Computed values

Crystal & Case & Theory & Remark & Result \\
\hline
amorphous InGaZnO4 cooled from the melt at 270 K/ps & In atom (neighbours O at 2.08, 2.08, 2.29 and 2.38 Å; nearest metal Ga at 3.19 Å; 2.04 Å from the defect) with the most spin in its sphere at an O vacancy (charge +1; the missing O was bonded to 2 In and 1 Ga; nearest metals In at 2.0 Å, In at 2.1 Å, Ga at 2.3 Å, Ga at 3.5 Å and In at 3.8 Å) & LAK on r2SCAN geometries & a learned potential made the glass; this form is never the stable one in HSE06 & s-orbital spin population in the atom's PAW sphere 0.148 electrons; p-electron spin moment of the atom within its PAW sphere 0.086 electrons; n_d↑ − n_d↓ in the atom's PAW sphere 0.000 electrons \\
amorphous Ga-Zn oxide (Ga:Zn = 1:2) & O atom (neighbours Zn at 1.89 Å (which has 4 O), Zn at 1.98 Å (4 O), Ga at 2.01 Å (4 O), Zn at 2.12 Å (4 O); 2.99 Å from the defect) at an O vacancy (charge +1; the missing O was bonded to 1 Ga and 3 Zn; nearest metals Ga at 2.0 Å, Zn at 2.1 Å, Zn at 2.3 Å, Zn at 2.4 Å and Zn at 3.5 Å) & HSE06 on r2SCAN geometries & a learned potential made the glass; this form is never the stable one in HSE06 & s-orbital spin population in the atom's PAW sphere 0.007 electrons; p-electron spin moment of the atom within its PAW sphere 0.035 electrons \\
amorphous indium gallium zinc oxide with an atomic ratio of In:Ga:Zn = 5:1:6 & O atom (neighbours Zn at 1.91 Å (which has 4 O), Zn at 1.92 Å (3 O), In at 2.07 Å (5 O); 2.58 Å from the defect) at interstitial H (charge 0; as H on metal; nearest metals Zn at 1.7 Å, Zn at 1.8 Å, Ga at 2.9 Å, In at 3.0 Å and Zn at 3.1 Å) & LAK on r2SCAN geometries & a learned potential made the glass; the structure isn't a minimum in HSE06; this form is never the stable one in HSE06 & s-orbital spin population in the atom's PAW sphere 0.002 electrons; p-electron spin moment of the atom within its PAW sphere 0.091 electrons \\
amorphous indium gallium zinc oxide with an atomic ratio of In:Ga:Zn = 1:1:2 & In atom (neighbours O at 2.02, 2.03, 2.09 and 2.13 Å; nearest metal Zn at 3.19 Å; 5.48 Å from the defect) at an O vacancy holding one H (charge 0; as H on metal; the missing O was bonded to 1 Ga and 3 Zn; nearest metals Zn at 1.8 Å, Ga at 1.8 Å, Zn at 2.9 Å, Zn at 3.4 Å and Zn at 3.4 Å) & LAK on r2SCAN geometries & a learned potential made the glass; this form is never the stable one in HSE06 & s-orbital spin population in the atom's PAW sphere 0.001 electrons; p-electron spin moment of the atom within its PAW sphere 0.001 electrons; n_d↑ − n_d↓ in the atom's PAW sphere 0.000 electrons \\
amorphous indium-gallium oxide (1:5 In:Ga) & Ga atom (neighbours O at 1.85, 1.85, 1.89 and 2.19 Å; H at 1.69 Å; nearest metal Ga at 2.96 Å; 1.69 Å from the defect) at an O vacancy holding one H (charge 0; as H on metal; the missing O was bonded to 3 Ga; nearest metals Ga at 1.9 Å, Ga at 1.9 Å, Ga at 2.0 Å, Ga at 3.1 Å and Ga at 3.6 Å) & DFT-r2SCAN & a learned potential made the glass; this form is never the stable one in HSE06 & s-orbital spin population in the atom's PAW sphere 0.008 electrons; p-electron spin moment of the atom within its PAW sphere 0.010 electrons; n_d↑ − n_d↓ in the atom's PAW sphere 0.003 electrons \\
amorphous indium gallium zinc oxide with an atomic ratio of In:Ga:Zn = 1:4:1 & In atom (neighbours O at 2.04, 2.11, 2.15, 2.18 and 2.22 Å; nearest metal Ga at 2.94 Å; 4.61 Å from the defect) at an O vacancy (charge +1; the missing O was bonded to 1 In and 2 Ga; nearest metals Ga at 1.7 Å, In at 2.2 Å, Ga at 2.7 Å, In at 3.4 Å and Ga at 3.4 Å) & HSE06 on r2SCAN geometries & a learned potential made the glass; this form is never the stable one in HSE06 & s-orbital spin population in the atom's PAW sphere 0.008 electrons; p-electron spin moment of the atom within its PAW sphere 0.005 electrons; n_d↑ − n_d↓ in the atom's PAW sphere 0.002 electrons \\
amorphous indium gallium zinc oxide with an atomic ratio of In:Ga:Zn = 1:2:1 & In atom (neighbours O at 2.12, 2.18, 2.20, 2.20, 2.21 and 2.30 Å; nearest metal Zn at 3.11 Å; 6.17 Å from the defect) at an O vacancy holding one H (charge 0; as H on metal; the missing O was bonded to 1 In and 2 Ga; nearest metals Ga at 1.9 Å, In at 2.1 Å, Ga at 2.6 Å, Zn at 2.7 Å and In at 3.3 Å) & LAK on r2SCAN geometries & a learned potential made the glass; this form is never the stable one in HSE06 & s-orbital spin population in the atom's PAW sphere 0.002 electrons; p-electron spin moment of the atom within its PAW sphere 0.002 electrons; n_d↑ − n_d↓ in the atom's PAW sphere 0.001 electrons \\
amorphous indium gallium zinc oxide with an atomic ratio of In:Ga:Zn = 4:2:3 & O atom (neighbours Ga at 1.86 Å (which has 3 O), In at 2.10 Å (5 O), In at 2.32 Å (5 O), In at 2.54 Å (6 O); 2.24 Å from the defect) at an O vacancy (charge +1; the missing O was bonded to 2 In and 1 Ga; nearest metals Ga at 1.7 Å, In at 2.0 Å, In at 2.1 Å, In at 3.1 Å and Ga at 3.2 Å) & DFT-r2SCAN & a learned potential made the glass; this form is never the stable one in HSE06 & s-orbital spin population in the atom's PAW sphere 0.008 electrons; p-electron spin moment of the atom within its PAW sphere 0.045 electrons \\
amorphous indium-gallium oxide (2:1 In:Ga) & H atom (neighbours Ga at 1.60 Å (which has 3 O), Ga at 2.05 Å (4 O); nearest O at 2.52 and 2.69 Å) at an O vacancy holding one H (charge 0; as H on metal; the missing O was bonded to 2 In and 2 Ga; nearest metals Ga at 1.9 Å, Ga at 2.1 Å, In at 2.2 Å, In at 2.6 Å and Ga at 3.4 Å) & HSE06 on r2SCAN geometries & a learned potential made the glass; it may ionize in a larger cell; this form is never the stable one in HSE06 & s-orbital spin population in the atom's PAW sphere 0.008 electrons \\
amorphous indium-zinc oxide (1:3 In:Zn) & In atom (neighbours O at 2.02, 2.08, 2.10 and 2.12 Å; nearest metal Zn at 2.88 Å; 2.63 Å from the defect) at an O vacancy (charge +1; the missing O was bonded to 1 In and 3 Zn; nearest metals Zn at 1.9 Å, Zn at 1.9 Å, Zn at 2.5 Å, In at 2.6 Å and In at 3.3 Å) & LAK on r2SCAN geometries & a learned potential made the glass; it may ionize in a larger cell; this form is never the stable one in HSE06 & s-orbital spin population in the atom's PAW sphere 0.002 electrons; p-electron spin moment of the atom within its PAW sphere -0.003 electrons; n_d↑ − n_d↓ in the atom's PAW sphere 0.001 electrons \\
amorphous indium-zinc oxide (1:2 In:Zn) & In atom (neighbours O at 2.08, 2.12, 2.14, 2.17 and 2.18 Å; nearest metal Zn at 3.05 Å; 5.16 Å from the defect) at an O vacancy (charge +1; the missing O was bonded to 3 Zn; nearest metals Zn at 1.7 Å, Zn at 1.8 Å, Zn at 2.1 Å, Zn at 2.9 Å and Zn at 3.2 Å) & HSE06 on r2SCAN geometries & a learned potential made the glass; it may ionize in a larger cell; this form is never the stable one in HSE06 & s-orbital spin population in the atom's PAW sphere 0.003 electrons; p-electron spin moment of the atom within its PAW sphere 0.003 electrons; n_d↑ − n_d↓ in the atom's PAW sphere 0.001 electrons \\
amorphous indium-zinc oxide (1:1 In:Zn) & In atom (neighbours O at 2.09, 2.12, 2.16, 2.22 and 2.58 Å; nearest metal Zn at 3.00 Å; 2.09 Å from the defect) with the most spin in its sphere at an O vacancy (charge +1; the missing O was bonded to 3 In and 1 Zn; nearest metals Zn at 1.8 Å, In at 2.1 Å, In at 2.1 Å, In at 2.9 Å and In at 3.1 Å) & HSE06 on r2SCAN geometries & a learned potential made the glass; it may ionize in a larger cell; this form is never the stable one in HSE06 & s-orbital spin population in the atom's PAW sphere 0.060 electrons; p-electron spin moment of the atom within its PAW sphere 0.041 electrons; n_d↑ − n_d↓ in the atom's PAW sphere 0.011 electrons \\
amorphous In-Ga-Zn oxide (In:Ga:Zn = 1:3:6) & Ga atom (neighbours O at 1.78, 1.82 and 1.84 Å; nearest metal Ga at 2.62 Å; 5.09 Å from the defect) at an O vacancy (charge +1; the missing O was bonded to 1 Ga and 3 Zn; nearest metals Zn at 2.1 Å, Zn at 2.2 Å, Zn at 2.5 Å, Ga at 2.5 Å and Ga at 3.1 Å) & DFT-r2SCAN & a learned potential made the glass; this form is never the stable one in HSE06 & s-orbital spin population in the atom's PAW sphere 0.036 electrons; p-electron spin moment of the atom within its PAW sphere 0.084 electrons; n_d↑ − n_d↓ in the atom's PAW sphere 0.022 electrons \\
amorphous In-Ga oxide (In:Ga = 1:2) & In atom (neighbours O at 2.04, 2.13, 2.14, 2.23 and 2.23 Å; nearest metal Ga at 2.95 Å; 4.39 Å from the defect) at an O vacancy (charge +1; the missing O was bonded to 1 In and 2 Ga; nearest metals Ga at 1.8 Å, Ga at 1.9 Å, In at 2.0 Å, Ga at 3.0 Å and Ga at 3.3 Å) & HSE06 on r2SCAN geometries & a learned potential made the glass; this form is never the stable one in HSE06 & s-orbital spin population in the atom's PAW sphere 0.005 electrons; p-electron spin moment of the atom within its PAW sphere 0.002 electrons; n_d↑ − n_d↓ in the atom's PAW sphere 0.000 electrons \\
amorphous indium gallium zinc oxide with an atomic ratio of In:Ga:Zn = 3:2:1 & Zn atom (neighbours O at 1.93, 1.96 and 2.05 Å; nearest metal Ga at 2.48 Å; 2.25 Å from the defect) at an O vacancy (charge +1; the missing O was bonded to 1 In, 1 Ga and 2 Zn; nearest metals Ga at 1.9 Å, Zn at 2.2 Å, Zn at 2.2 Å, In at 2.4 Å and In at 3.5 Å) & DFT-r2SCAN & a learned potential made the glass; it may ionize in a larger cell; this form is never the stable one in HSE06 & s-orbital spin population in the atom's PAW sphere 0.069 electrons; p-electron spin moment of the atom within its PAW sphere 0.068 electrons; n_d↑ − n_d↓ in the atom's PAW sphere 0.010 electrons \\
a-Ga2O3 & Ga atom (neighbours O at 1.93, 1.97 and 1.98 Å; nearest metal Ga at 2.84 Å; 1.6 Å from the defect) with the most spin in its sphere at an O vacancy (charge +1; the missing O was bonded to 3 Ga; nearest metals Ga at 1.6 Å, Ga at 2.8 Å, Ga at 2.9 Å, Ga at 3.2 Å and Ga at 3.3 Å) & HSE06 on r2SCAN geometries & a learned potential made the glass; this form is never the stable one in HSE06 & s-orbital spin population in the atom's PAW sphere 0.273 electrons; p-electron spin moment of the atom within its PAW sphere 0.108 electrons; n_d↑ − n_d↓ in the atom's PAW sphere 0.003 electrons \\
amorphous Ga-Zn oxide (Ga:Zn = 1:5) & Zn atom (neighbours O at 1.97, 1.98, 1.99 and 2.00 Å; nearest metal Zn at 2.74 Å; 4.61 Å from the defect) at an O vacancy (charge +1; the missing O was bonded to 1 Ga and 2 Zn; nearest metals Ga at 1.8 Å, Zn at 1.9 Å, Zn at 2.0 Å, Zn at 3.2 Å and Ga at 3.2 Å) & HSE06 on r2SCAN geometries & a learned potential made the glass; this form is never the stable one in HSE06 & s-orbital spin population in the atom's PAW sphere 0.002 electrons; p-electron spin moment of the atom within its PAW sphere 0.003 electrons; n_d↑ − n_d↓ in the atom's PAW sphere 0.002 electrons \\
amorphous Ga-Zn oxide (Ga:Zn = 2:1) & Ga atom (neighbours O at 1.86, 1.89 and 1.91 Å; nearest metal Zn at 2.80 Å; 2.72 Å from the defect) with the most spin in its sphere at an O vacancy holding one H (charge 0; as H on metal; the missing O was bonded to 2 Ga and 1 Zn; nearest metals Zn at 1.9 Å, Ga at 2.0 Å, Ga at 2.5 Å, Ga at 2.7 Å and Ga at 3.2 Å) & LAK on r2SCAN geometries & a learned potential made the glass; this form is never the stable one in HSE06 & s-orbital spin population in the atom's PAW sphere 0.170 electrons; p-electron spin moment of the atom within its PAW sphere 0.111 electrons; n_d↑ − n_d↓ in the atom's PAW sphere 0.006 electrons \\
amorphous indium gallium zinc oxide with an atomic ratio of In:Ga:Zn = 1:1:4 & O atom (neighbours Ga at 1.87 Å (which has 4 O), Zn at 1.89 Å (4 O), Zn at 1.96 Å (3 O); 2.84 Å from the defect) at an O vacancy (charge +1; the missing O was bonded to 1 In and 2 Zn; nearest metals Zn at 1.8 Å, In at 1.9 Å, Zn at 1.9 Å, Zn at 2.9 Å and In at 3.0 Å) & LAK on r2SCAN geometries & a learned potential made the glass; this form is never the stable one in HSE06 & s-orbital spin population in the atom's PAW sphere 0.003 electrons; p-electron spin moment of the atom within its PAW sphere 0.061 electrons \\
amorphous Ga-Zn oxide (Ga:Zn = 1:1) & O atom (neighbours Ga at 1.84 Å (which has 3 O), Zn at 1.90 Å (4 O), Zn at 1.94 Å (4 O); 5.69 Å from the defect) at an O vacancy holding one H (charge 0; as H on metal; the missing O was bonded to 1 Ga and 3 Zn; nearest metals Zn at 1.7 Å, Zn at 2.0 Å, Ga at 2.2 Å, Zn at 2.3 Å and Ga at 3.3 Å) & LAK on r2SCAN geometries & a learned potential made the glass; this form is never the stable one in HSE06 & s-orbital spin population in the atom's PAW sphere 0.006 electrons; p-electron spin moment of the atom within its PAW sphere 0.057 electrons \\
amorphous indium-gallium oxide (3:1 In:Ga) & In atom (neighbours O at 2.09, 2.10, 2.12, 2.23 and 2.36 Å; nearest metal In at 3.07 Å; 4.68 Å from the defect) at an O vacancy (charge +1; the missing O was bonded to 3 In and 1 Ga; nearest metals Ga at 1.8 Å, In at 2.3 Å, In at 2.4 Å, In at 3.2 Å and In at 3.7 Å) & DFT-r2SCAN & a learned potential made the glass; it may ionize in a larger cell; this form is never the stable one in HSE06 & s-orbital spin population in the atom's PAW sphere 0.004 electrons; p-electron spin moment of the atom within its PAW sphere 0.002 electrons; n_d↑ − n_d↓ in the atom's PAW sphere 0.001 electrons \\
amorphous gallium-zinc oxide (5:1 Ga:Zn) & Ga atom (neighbours O at 1.86, 1.92, 1.92, 1.94 and 2.02 Å; nearest metal Ga at 2.82 Å; 4.04 Å from the defect) at interstitial H (charge 0; as H on metal; nearest metals Ga at 2.0 Å, Ga at 2.4 Å, Ga at 2.9 Å, Ga at 3.0 Å and Ga at 3.0 Å) & DFT-r2SCAN & a learned potential made the glass; this form is never the stable one in HSE06 & s-orbital spin population in the atom's PAW sphere 0.001 electrons; p-electron spin moment of the atom within its PAW sphere 0.002 electrons; n_d↑ − n_d↓ in the atom's PAW sphere 0.001 electrons \\
amorphous In-Zn oxide (In:Zn = 1:5) & Zn atom (neighbours O at 1.88, 1.93 and 1.95 Å; H at 1.74 Å; nearest metal Zn at 2.92 Å; 1.74 Å from the defect) at interstitial H (charge 0; as H on metal; nearest metals Zn at 1.7 Å, Zn at 1.7 Å, Zn at 2.4 Å, Zn at 2.5 Å and Zn at 2.9 Å) & LAK on r2SCAN geometries & a learned potential made the glass; the structure isn't a minimum in HSE06; this form is never the stable one in HSE06 & s-orbital spin population in the atom's PAW sphere -0.008 electrons; p-electron spin moment of the atom within its PAW sphere 0.013 electrons; n_d↑ − n_d↓ in the atom's PAW sphere 0.048 electrons \\